Calculated properties

Compound & Symmetry & Case & Functional & Electron effective mass [m0] \\
\hline
Sr2ZnN2 & I4/mmm & -1% biaxial strain in the (100) plane & GLLB-SC & 0.43 \\